{"formula": "β-Si3N4 (10-10) surface without adsorbates", "case": "surface Si atom (bonded to 3 N, and to Cl of the adsorbate; 0.1 Å above the adsorbate-free surface's top heavy atom) beside intact adsorbed HCl, surface coverage 0.76 nm⁻²", "xc": "PBEsol ΔSCF on r²SCAN+rVV10 geometries", "remark": "its lab check passed, but had no case like this; at best metastable, as a reacted form is lower", "core-level Si 2p3/2 binding energy (from the vacuum level of the adsorbate-free surface, calibrated to one measured line) [eV]": 108.21, "core-level Si 2p3/2 binding-energy shift (relative to the substrate's own line) [eV]": 0.94}
{"formula": "Si0.5Ge0.5(100)-(2×1), with one H on each dimer atom", "case": "surface Si atom (bonded to 3 Ge, and to Zr of the adsorbate; level with the adsorbate-free surface's top heavy atom) beside the adsorbed product of the step Si-H* + ZrCl4 → Si-ZrCl3* + HCl, coverage 0.82 per nm²", "xc": "PBEsol ΔSCF on r²SCAN+rVV10 geometries", "remark": "its lab check passed, but had no case like this; one random arrangement of the alloy; the product may have lower forms", "core-level Si 2p3/2 binding energy (from the vacuum level of the adsorbate-free surface, calibrated to one measured line) [eV]": 103.81, "core-level Si 2p3/2 binding-energy shift (relative to the substrate's own line) [eV]": -0.28}
{"formula": "amorphous SiO2 (OSiMe3: 2.1 nm⁻², OH: 2.1 nm⁻²)", "case": "surface Si atom (bonded to O and 2 C, and to O of the adsorbate; 1.3 Å below the adsorbate-free surface's top heavy atom) beside reacted tBuCOOH (turned into C6H13O2 (with CH3 from the slab, on Si)), surface coverage 0.69 nm⁻²", "xc": "HSE06 ΔSCF on r²SCAN+rVV10 geometries", "remark": "its lab check passed, but had no case like this; one small patch, and a learned potential made the glass; the surface is metastable, as it has a lower form; other products may be lower", "core-level Si 2p3/2 binding energy (from the vacuum level of the adsorbate-free surface, calibrated to one measured line) [eV]": 106.15, "core-level Si 2p3/2 binding-energy shift (relative to the substrate's own line) [eV]": -2.27}
{"formula": "Si(111), with one F on each top Si atom", "case": "surface Si atom (bonded to 3 Si, and to Cl of the adsorbate; 1.6 Å below the adsorbate-free surface's top heavy atom) beside reacted AlMe2Cl (turned into C2H6AlClF (with F from the slab, on Si)), coverage 0.87 per nm²", "xc": "HSE06 ΔSCF on r²SCAN+rVV10 geometries", "remark": "its lab check passed, but had no case like this; an idealized termination; other products may be lower", "core-level Si 2p3/2 binding energy (from the vacuum level of the adsorbate-free surface, calibrated to one measured line) [eV]": 107.11, "core-level Si 2p3/2 binding-energy shift (relative to the substrate's own line) [eV]": 0.93}